DFT results

N on C's site with added H near the interface of nitrided SiO2 on the polar faces of 4H-SiC, depth 3.8 Å into 4H-SiC measured from interface 1, the (0001) Si face of 4H-SiC facing nitrided SiO₂
functional: r2SCAN
remark: one site in one model; not checked against measurements
energy to release H into an interstitial site 4.9 Å into 4H-SiC, Fermi level mid-gap in 4H-SiC: 0.67 eV
energy to release H into an interstitial site 4.9 Å into 4H-SiC, Fermi level at the 4H-SiC conduction-band minimum: 0.84 eV